DFT results

[r2SCAN+rVV10] C49-structured TiSi2(001) covered by Au(001): work of separation = 2.72 J/m2, interfacial work of adhesion (bounded above by 2γ of the metal) = 2.72 J/m2, interlayer distance at the interface = 1.90 Å
[r2SCAN+rVV10] YF3(111) covered by Mo(110) (remark: this method failed a lab check: a work of adhesion's change between two substrates): work of separation = 0.85 J/m2, interfacial work of adhesion (bounded above by 2γ of the metal) = 0.85 J/m2, equilibrium contact angle = 138 deg
[r2SCAN+rVV10] P213 CoSi(100) on Pm-3m NbRh3(100): work of separation = 4.33 J/m2, smallest cross-interface atomic separation = 2.29 Å, contact potential across the interface = -0.33 eV
[r2SCAN+rVV10] I4/mmm CaO2(001) on R-3c Ga2O3(01-12): work of separation = 0.84 J/m2, smallest cross-interface atomic separation = 1.98 Å, interfacial dipole energy = -0.29 eV